Simulation summary

compound  case  theory  remark  result
amorphous SiBCN with 8% H (modelled as Si28B24N54C8H10)  one NH3 molecule, at one cell's bottleneck, in a ring of 4 Si, 5 B and 9 N atoms, centred 1.65 Å from the nearest atom of the undisturbed glass, closest contact N to H 1.84 Å  transition-state theory on r2SCAN+rVV10  not checked against measurements; the glass is a bond-switching model; for the intact gas, which may also react with the glass; a lower path may be missing; uncertain by an order of magnitude or more; a real film may be far more permeable  log10 permeability coefficient (mol m⁻¹ s⁻¹ Pa⁻¹) for that cell at 200 °C, dilute gas -17.8; log10 permeability coefficient (mol m⁻¹ s⁻¹ Pa⁻¹) for that cell at 400 °C, dilute gas -17.0
CH2-bridged OSG (SiCOH) with CH2 at 25% of the bridging sites (modeled as Si32C16O48H32)  one HCl molecule, at the bottleneck of one simulation cell, within a ring of 9 Si, 3 C and 6 O, centered 2.11 Å from the nearest atom of the unperturbed glass, shortest contact H···O 1.87 Å  transition-state theory on r2SCAN+rVV10  not checked against measurements; the glass is a bond-switching model; may hold only below about 10^4 Pa; the top is approximate, as no saddle converged; uncertain by an order of magnitude or more; a real film may be far more permeable  log10 permeability coefficient (mol m⁻¹ s⁻¹ Pa⁻¹) for that cell at 25 °C, dilute gas -26.5
organosilicate glass (SiCOH) with one methyl group to three Si (modelled as Si30C10O55H30)  one He atom, at one cell's bottleneck, in a ring of 11 Si and 11 O atoms, centred 1.78 Å from the nearest atom of the undisturbed glass, closest contact He to H 2.09 Å  transition-state theory on r2SCAN+rVV10  not checked against measurements; the glass is a bond-switching model; uncertain by an order of magnitude or more; a real film may be far more permeable  log10 permeability coefficient (mol m⁻¹ s⁻¹ Pa⁻¹) for that cell at 25 °C, dilute gas -17.0; log10 permeability coefficient (mol m⁻¹ s⁻¹ Pa⁻¹) for that cell at 200 °C, dilute gas -15.5; log10 permeability coefficient (mol m⁻¹ s⁻¹ Pa⁻¹) for that cell at 400 °C, dilute gas -14.7
normal-density amorphous SiO2 generated by bond switching  one NH3 molecule  transition-state theory on rev-vdW-DF2 on r2SCAN+rVV10 geometries  not checked against measurements; the glass is a bond-switching model; may hold only below about 10^1 Pa; uncertain by an order of magnitude or more; a real film may be far more permeable; in some cells a lower path may be missing  median log10 gas permeability over 5 cells (mol·m⁻¹·s⁻¹·Pa⁻¹, dilute limit, 25 °C) -24.7
a-Si:H with 10 at.% H (H12Si108 model)  one CH4 molecule  transition-state theory on PBE0-D3(BJ) on r2SCAN+rVV10 geometries  not checked against measurements; a learned potential made the glass; uncertain by an order of magnitude or more; a real film may be far more permeable; in some cells a lower path may be missing, or what the saddle joins is unconfirmed, or the barrier is only a lower bound for its path, or one of the path's saddles is unconfirmed, so the barrier may be too low  median log10 gas permeability over 5 cells (mol·m⁻¹·s⁻¹·Pa⁻¹, dilute limit, 25 °C) -93.6; median log10 gas permeability over 5 cells (mol·m⁻¹·s⁻¹·Pa⁻¹, dilute limit, 200 °C) -64.7; median log10 gas permeability over 5 cells (mol·m⁻¹·s⁻¹·Pa⁻¹, dilute limit, 400 °C) -49.9
a-TiO2  one H2O molecule  transition-state theory on PBE0-D3(BJ) on r2SCAN+rVV10 geometries  not checked against measurements; a learned potential made the glass; may hold only below about 10^1 Pa; for the intact gas, which may also react with the glass; uncertain by an order of magnitude or more; a real film may be far more permeable; in some cells the gas reacts beyond the saddle, or a lower path may be missing, or the gas only turns or shifts at the saddle  median log10 gas permeability over 5 cells (mol·m⁻¹·s⁻¹·Pa⁻¹, dilute limit, 25 °C) -42.8
a-Si4O5N2  one N2 molecule  transition-state theory on rev-vdW-DF2 on r2SCAN+rVV10 geometries  not checked against measurements; a learned potential made the glass; uncertain by an order of magnitude or more; a real film may be far more permeable  median log10 gas permeability over 5 cells (mol·m⁻¹·s⁻¹·Pa⁻¹, dilute limit, 25 °C) -45.7; median log10 gas permeability over 5 cells (mol·m⁻¹·s⁻¹·Pa⁻¹, dilute limit, 200 °C) -34.4; median log10 gas permeability over 5 cells (mol·m⁻¹·s⁻¹·Pa⁻¹, dilute limit, 400 °C) -28.6; median log10 gas permeability over 5 cells (mol·m⁻¹·s⁻¹·Pa⁻¹, dilute limit, 900 °C) -22.7
a-HfSiO4  one H2O molecule  transition-state theory on r2SCAN+rVV10  not checked against measurements; a learned potential made the glass; may hold only below about 10^-9 Pa; for the intact gas, which may also react with the glass; uncertain by an order of magnitude or more; a real film may be far more permeable; in some cells a lower path may be missing, or the barrier is only a lower bound for its path, or the gas only turns or shifts at the saddle, or one of the path's saddles is unconfirmed, so the barrier may be too low  median log10 gas permeability over 5 cells (mol·m⁻¹·s⁻¹·Pa⁻¹, dilute limit, 25 °C) -22.5
Si40O40N18C10H14 model of amorphous SiOCN with 11 at.% hydrogen  one NH3 molecule  transition-state theory on PBE0-D3(BJ) on r2SCAN+rVV10 geometries  not checked against measurements; the glass is a bond-switching model; uncertain by an order of magnitude or more; a real film may be far more permeable  median log10 gas permeability over 5 cells (mol·m⁻¹·s⁻¹·Pa⁻¹, dilute limit, 200 °C) -20.7; median log10 gas permeability over 5 cells (mol·m⁻¹·s⁻¹·Pa⁻¹, dilute limit, 400 °C) -19.1
amorphous silicon oxycarbide with 9% C and no H (modelled as Si42C10O64)  one H2O molecule, at one cell's bottleneck, in a ring of 9 Si and 9 O atoms, centred 2.36 Å from the nearest atom of the undisturbed glass, closest contact H to O 1.71 Å  transition-state theory on r2SCAN+rVV10  not checked against measurements; the glass is a bond-switching model; for the intact gas, which may also react with the glass; uncertain by an order of magnitude or more; a real film may be far more permeable  log10 permeability coefficient (mol m⁻¹ s⁻¹ Pa⁻¹) for that cell at 200 °C, dilute gas -16.1; log10 permeability coefficient (mol m⁻¹ s⁻¹ Pa⁻¹) for that cell at 400 °C, dilute gas -15.8; log10 permeability coefficient (mol m⁻¹ s⁻¹ Pa⁻¹) for that cell at 900 °C, dilute gas -15.3
organosilicate glass (SiCOH) with CH3/Si = 2/3 (Si27C18O45H54 model)  one CH4 molecule  transition-state theory on rev-vdW-DF2 on r2SCAN+rVV10 geometries  not checked against measurements; the glass is a bond-switching model; uncertain by an order of magnitude or more; a real film may be far more permeable; in some cells the gas only turns or shifts at the saddle, or one of the path's saddles is unconfirmed, so the barrier may be too low, or a lower path may be missing, or the top is approximate, as no saddle converged, or what the saddle joins is unconfirmed, or the barrier is only a lower bound for its path  median log10 gas permeability over 5 cells (mol·m⁻¹·s⁻¹·Pa⁻¹, dilute limit, 25 °C) -19.4; median log10 gas permeability over 5 cells (mol·m⁻¹·s⁻¹·Pa⁻¹, dilute limit, 200 °C) -17.4; median log10 gas permeability over 5 cells (mol·m⁻¹·s⁻¹·Pa⁻¹, dilute limit, 400 °C) -16.4
a-Al2O3  one Ne atom  transition-state theory on r2SCAN on r2SCAN+rVV10 geometries  not checked against measurements; a learned potential made the glass; uncertain by an order of magnitude or more; a real film may be far more permeable  median log10 gas permeability over 5 cells (mol·m⁻¹·s⁻¹·Pa⁻¹, dilute limit, 25 °C) -64.5; median log10 gas permeability over 5 cells (mol·m⁻¹·s⁻¹·Pa⁻¹, dilute limit, 200 °C) -45.8; median log10 gas permeability over 5 cells (mol·m⁻¹·s⁻¹·Pa⁻¹, dilute limit, 400 °C) -36.3
Si40C44H60 model of a-SiC:H at 42 at% H  one HCl molecule  transition-state theory on rev-vdW-DF2 on r2SCAN+rVV10 geometries  not checked against measurements; the glass is a bond-switching model; for the intact gas, which may also react with the glass; uncertain by an order of magnitude or more; a real film may be far more permeable; in some cells a lower path may be missing, or the gas reacts beyond the saddle  median log10 gas permeability over 5 cells (mol·m⁻¹·s⁻¹·Pa⁻¹, dilute limit, 25 °C) -52.7; median log10 gas permeability over 5 cells (mol·m⁻¹·s⁻¹·Pa⁻¹, dilute limit, 200 °C) -39.0; median log10 gas permeability over 5 cells (mol·m⁻¹·s⁻¹·Pa⁻¹, dilute limit, 400 °C) -32.1
hydrogenated amorphous silicon carbonitride (a-SiCN:H, 39 at.% H, Si36N22C28H54 cell)  one HCl molecule, one cell's permeation bottleneck, inside a 9 Si/6 C/3 N ring, center 2.03 Å from the nearest original glass atom position, tightest contact 1.95 Å from H to C  transition-state theory on r2SCAN+rVV10  not checked against measurements; the glass is a bond-switching model; for the intact gas, which may also react with the glass; the top is approximate, as no saddle converged; uncertain by an order of magnitude or more; a real film may be far more permeable  log10 permeability coefficient (mol m⁻¹ s⁻¹ Pa⁻¹) for that cell at 200 °C, dilute gas -21.9; log10 permeability coefficient (mol m⁻¹ s⁻¹ Pa⁻¹) for that cell at 400 °C, dilute gas -20.0
fluorinated silica glass (SiOF) at 7 at.% F (simulated as Si36F8O68)  one Xe atom, bottleneck site of one supercell, within a ring formed by 11 Si and 11 O atoms, centred 1.55 Å from the closest atom of the undistorted network, shortest contact Xe···F = 2.80 Å  transition-state theory on r2SCAN+rVV10  not checked against measurements; the glass is a bond-switching model; uncertain by an order of magnitude or more; a real film may be far more permeable  log10 permeability coefficient (mol m⁻¹ s⁻¹ Pa⁻¹) for that cell at 25 °C, dilute gas -50.6; log10 permeability coefficient (mol m⁻¹ s⁻¹ Pa⁻¹) for that cell at 200 °C, dilute gas -37.3; log10 permeability coefficient (mol m⁻¹ s⁻¹ Pa⁻¹) for that cell at 400 °C, dilute gas -30.5; log10 permeability coefficient (mol m⁻¹ s⁻¹ Pa⁻¹) for that cell at 900 °C, dilute gas -23.6
BPSG with an atomic ratio B:P:Si = 3:2:14 (modeled as Si28B6P4O75)  one HF molecule  transition-state theory on r2SCAN on r2SCAN+rVV10 geometries  not checked against measurements; the glass is a bond-switching model; may hold only below about 10^1 Pa; for the intact gas, which may also react with the glass; uncertain by an order of magnitude or more; a real film may be far more permeable  median log10 gas permeability over 5 cells (mol·m⁻¹·s⁻¹·Pa⁻¹, dilute limit, 25 °C) -16.0
a-BN with sp² hybridization  one Xe atom, diffusion bottleneck in one simulation cell, ring of 8 B + 8 N, center 2.44 Å from the nearest unperturbed host atom, closest contact d(Xe–B) = 2.63 Å  transition-state theory on r2SCAN+rVV10  not checked against measurements; the glass is a bond-switching model; uncertain by an order of magnitude or more; a real film may be far more permeable  log10 permeability coefficient (mol m⁻¹ s⁻¹ Pa⁻¹) for that cell at 25 °C, dilute gas -72.5; log10 permeability coefficient (mol m⁻¹ s⁻¹ Pa⁻¹) for that cell at 200 °C, dilute gas -51.2; log10 permeability coefficient (mol m⁻¹ s⁻¹ Pa⁻¹) for that cell at 400 °C, dilute gas -40.3
amorphous SiN:H containing 20 at.% hydrogen (modeled as Si44N62H26)  one Xe atom, at the bottleneck of one simulation cell, within a ring of 6 Si, 5 N and 1 H, centered 0.79 Å from the nearest atom of the unperturbed glass, shortest contact Xe···H 2.36 Å  transition-state theory on r2SCAN+rVV10  not checked against measurements; the glass is a bond-switching model; bonds of the glass change; uncertain by an order of magnitude or more; a real film may be far more permeable  log10 permeability coefficient (mol m⁻¹ s⁻¹ Pa⁻¹) for that cell at 25 °C, dilute gas -130.3; log10 permeability coefficient (mol m⁻¹ s⁻¹ Pa⁻¹) for that cell at 200 °C, dilute gas -87.5; log10 permeability coefficient (mol m⁻¹ s⁻¹ Pa⁻¹) for that cell at 400 °C, dilute gas -65.8
SiO2 glass with six Si atoms per OH group (represented by Si36O75H6)  one HF molecule, one amorphous cell, at its Si9O9 ring bottleneck, nearest atom 2.63 Å from the center in the gas-free matrix, minimum penetrant–matrix distance H–O 1.72 Å  transition-state theory on r2SCAN+rVV10  not checked against measurements; the glass is a bond-switching model; may hold only below about 10^1 Pa; a lower path may be missing; uncertain by an order of magnitude or more; a real film may be far more permeable  log10 permeability coefficient (mol m⁻¹ s⁻¹ Pa⁻¹) for that cell at 25 °C, dilute gas -10.6
a-Si2N2O  one H2 molecule, one cell's permeation bottleneck, inside a 5 Si/4 N/1 O ring, center 1.87 Å from the nearest original glass atom position, tightest contact 1.93 Å from H to N  transition-state theory on r2SCAN+rVV10  not checked against measurements; a learned potential made the glass; uncertain by an order of magnitude or more; a real film may be far more permeable  log10 permeability coefficient (mol m⁻¹ s⁻¹ Pa⁻¹) for that cell at 25 °C, dilute gas -44.3; log10 permeability coefficient (mol m⁻¹ s⁻¹ Pa⁻¹) for that cell at 200 °C, dilute gas -33.0; log10 permeability coefficient (mol m⁻¹ s⁻¹ Pa⁻¹) for that cell at 400 °C, dilute gas -27.3; log10 permeability coefficient (mol m⁻¹ s⁻¹ Pa⁻¹) for that cell at 900 °C, dilute gas -21.4
organosilicate glass (SiCOH) with CH3/Si = 1 (Si22C22O33H66 model)  one Ar atom, at one supercell's bottleneck, with a closest Ar–H contact of 2.56 Å and its centre 1.78 Å from the nearest atom of the empty host  transition-state theory on r2SCAN+rVV10  not checked against measurements; the glass is a bond-switching model; uncertain by an order of magnitude or more; a real film may be far more permeable  log10 permeability coefficient (mol m⁻¹ s⁻¹ Pa⁻¹) for that cell at 25 °C, dilute gas -21.6; log10 permeability coefficient (mol m⁻¹ s⁻¹ Pa⁻¹) for that cell at 200 °C, dilute gas -18.7; log10 permeability coefficient (mol m⁻¹ s⁻¹ Pa⁻¹) for that cell at 400 °C, dilute gas -17.2
a-Al3O3N  one H2 molecule, at the bottleneck of one simulation cell, within a ring of 5 Al, 1 N and 4 O, centered 1.87 Å from the nearest atom of the unperturbed glass, shortest contact H···O 2.02 Å  transition-state theory on r2SCAN+rVV10  not checked against measurements; a learned potential made the glass; bonds of the glass change; for the intact gas, which may also react with the glass; uncertain by an order of magnitude or more; a real film may be far more permeable  log10 permeability coefficient (mol m⁻¹ s⁻¹ Pa⁻¹) for that cell at 25 °C, dilute gas -44.5; log10 permeability coefficient (mol m⁻¹ s⁻¹ Pa⁻¹) for that cell at 200 °C, dilute gas -33.0; log10 permeability coefficient (mol m⁻¹ s⁻¹ Pa⁻¹) for that cell at 400 °C, dilute gas -27.2
a-C:H network whose H atomic fraction is 36% (represented by C96H54)  one CO2 molecule  transition-state theory on r2SCAN+rVV10  not checked against measurements; the glass is a bond-switching model; may hold only below about 10^4 Pa; for the intact gas, which may also react with the glass; uncertain by an order of magnitude or more; a real film may be far more permeable  median log10 gas permeability over 5 cells (mol·m⁻¹·s⁻¹·Pa⁻¹, dilute limit, 25 °C) -48.0
amorphous phosphosilicate with a 1:8 phosphorus-to-silicon atom ratio (represented by Si32P4O74)  one H2O molecule, at the bottleneck of one simulation cell, within a ring of 6 Si, 1 P and 7 O, centered 2.32 Å from the nearest atom of the unperturbed glass, shortest contact H···O 2.05 Å  transition-state theory on r2SCAN+rVV10  not checked against measurements; the glass is a bond-switching model; one of the path's saddles is unconfirmed, so the barrier may be too low; uncertain by an order of magnitude or more; a real film may be far more permeable  log10 permeability coefficient (mol m⁻¹ s⁻¹ Pa⁻¹) for that cell at 200 °C, dilute gas -15.8; log10 permeability coefficient (mol m⁻¹ s⁻¹ Pa⁻¹) for that cell at 400 °C, dilute gas -15.5; log10 permeability coefficient (mol m⁻¹ s⁻¹ Pa⁻¹) for that cell at 900 °C, dilute gas -15.0